| crystal | space group | case | theory | remark | result |
|---|---|---|---|---|---|
| NbI5 adsorbed on Si-terminated NbSi2(10-12) precovered with 9.8 H per nm² | - | slab cell with a surface area of 1.53 nm² | RPBE//rev-vdW-DF2 | the same calculation in rev-vdW-DF2 missed its lab check on clean surfaces; the surface itself rearranges; the layer rearranges into a higher form than its reference, and a lower one may exist | adsorption energy, with more negative values meaning stronger binding -0.04 eV |
| a-Ga-Zn-O (cation ratio Ga:Zn = 1:2) | - | O atom (bonded to 2 Ga and 1 Zn; 2.89 Å from the defect) at interstitial H (charge -1; as a hydroxyl; nearest metals Ga at 2.4 Å, Zn at 2.5 Å, Zn at 2.5 Å, Zn at 2.7 Å and Zn at 2.7 Å) | r2SCAN meta-GGA | not checked against measurements; a learned potential made the glass; metals trap two of the electrons, and in HSE06 such forms are almost never as stable as charge +1; includes a lasting rearrangement of the glass; without the cell's charged background, about 0.2 eV higher per unit of positive charge; with the core hole its sign may differ | initial-state O 1s core-level binding energy shift relative to the O average in the defect-free film -0.22 eV; initial-state O 1s core-level binding energy shift relative to the same atom in the defect-free structure 0.41 eV |
| hexagonal GaN | - | aluminum–calcium complex (Al(Ga)–Ca(Ga)), charge +1, spin 1, about C1 symmetry, nucleus: Ca with 4 N at 2.19 to 2.27 Å, part of the defect, 2.27 Å from the atom with the most spin | HSE06 hybrid DFT | the isotropic part lacks core polarization | isotropic ⁴³Ca hyperfine coupling a -17.2 MHz; anisotropic ⁴³Ca hyperfine constant b (A∥ = a + 2b) 2.98 MHz |
| the product complex of the gas-phase ligand exchange ScCp3 + AlCl3 → ScCp2Cl + AlCpCl2 | - | singlet | PW6B95-D3(BJ)//ωB97X-D3(BJ) | not checked against measurements | enthalpy relative to the separated reactants at 298 K -178.5 kJ mol⁻¹ |
| clean Si(001)-2×1, with its top layer of Sb | - | neutral S atom on Si's site, 2.36 nm² cell | HSE06-D3(BJ)//r²SCAN+rVV10 | r2SCAN+rVV10 missed its lab check; may include the trapping of the dopant's carrier; the dopant has lost some of that site's bonds | segregation energy from the ninth to the second atomic layer, negative if favourable -0.82 eV; energy change on moving the atom from the ninth to the fourth layer, between dimer rows -0.03 eV |
| wurtzite AlN(0001) capacitor with short-circuited Pt(111) electrodes | - | 8 cation planes thick, fcc Pt strained to fit the film, single domain, with 1/3 F added for each outermost cation at its top interface, polarized away from the top interface | LDA on r²SCAN+rVV10 geometries | the same calculation in HSE06 missed its lab check; an interface reacted | E_C − E_F at the interface that the polarisation points away from 2.69 eV; electron barrier height for polarization directed toward the interface 3.10 eV; Schottky barrier for holes Φ_Bp (P away from the contact) 1.65 eV; φ_Bp at the interface where P points from the film into the electrode 1.24 eV |
| a-Ga-Zn-O (cation ratio Ga:Zn = 1:1) | - | O atom (bonded to 1 Ga and 3 Zn; 3.34 Å from the defect) (the lower in coupling of 2 such) at interstitial H (charge -1; as a hydroxyl; nearest metals Zn at 2.4 Å, Ga at 2.4 Å, Zn at 2.4 Å, Zn at 2.6 Å and Ga at 3.2 Å) | HSE06 on r²SCAN geometries | such values missed their lab check; a learned potential made the glass; metals trap two of the electrons; includes a lasting rearrangement of the glass | electric quadrupole coupling constant C_Q of the O-17 nucleus -3.13 MHz |
| amorphous InGaZnO_x (In/Ga/Zn molar ratio 1/2/1) | - | In atom (with a share of the trapped electrons; neighbours O at 2.11, 2.25, 2.40 and 2.42 Å; nearest metal Ga at 2.63 Å; 1.39 Å from the defect) at an O vacancy with one H 3.9 Å away (charge -1; as H on metal; the missing O was bonded to 1 In and 2 Ga; the metals nearest to the vacant site are In at 1.4 Å, Ga at 1.7 Å, Zn at 2.2 Å, Ga at 2.8 Å and Zn at 3.6 Å) | r2SCAN meta-GGA | such values missed their lab check, which had only other elements; a learned potential made the glass; metals trap two of the electrons, and in HSE06 such forms are almost never as stable as charge +1 | quadrupole coupling constant C_Q of ¹¹⁵In -486 MHz; η (EFG) 0.17 |
| CuAu-ordered GaAlAs2 | P-4m2 | Ni on Al's site, an ordered alloy, in the growth that favours it most, with chemical potentials relative to the elements of -0.36 eV for Ni and -1.02 eV for Al | r²SCAN with HSE06 band edges | the defect may not keep this charge in a larger cell; not checked against measurements | defect formation energy ΔH_D,q (q = +2, E_F = E_V) 1.88 eV |
| HfZrO4 | Cmmm | scandium substituting for hafnium (Sc(Hf)), at the chemical-potential limit giving the lowest formation energy, Δμ(Sc) = -8.01 eV, Δμ(Hf) = -9.21 eV (elemental references) | r²SCAN with HSE06 band edges | the host itself is unstable; the chemical potentials are unsure; not checked against measurements | defect formation energy ΔH_D,q (q = +1, E_F = E_V) 1.69 eV |
| GaMe3 adsorbed on TiN(111), with a full layer of F in the places of the next N | - | coverage 1.08 per nm², intact | r²SCAN+rVV10 | an idealized termination | E_def(surface) 0.02 eV; molecular deformation energy on adsorption 0.02 eV; adsorbate-surface interaction energy E_int at the adsorbed geometry -0.52 eV; nonlocal correlation contribution to the adsorption energy (dispersion) -0.34 eV |
| step SiH2I2* → SiHI2* + H* on EtCp-precovered NiSi(111) (Ni/Si termination, 1.9 EtCp nm⁻²) | - | slab cell with a surface area of 1.54 nm² | r²SCAN+rVV10//rev-vdW-DF2 | the same calculation in rev-vdW-DF2 missed its lab check on clean surfaces' barriers; the saddle has no imaginary mode on a rigid slab | forward barrier E_a,fwd, referenced to the adsorbed reactant 0.04 eV; activation energy of the reverse reaction from the separately adsorbed products 1.18 eV; transition-state level on the energy profile, with the gas-phase reactant as zero -1.11 eV |